{"compound": "antipolar o-Hf0.5Zr0.5O2 (Pbca) with 6.25% Ba cation substitution compensated by 3.12% vacancies on the O sublattice", "system": "stress-free, one quasi-random Hf15Zr15Ba2O62 cell", "method": "LDA", "remark": "not checked against measurements", "energy relative to the polar Pca21 phase [meV per formula unit]": -23.8}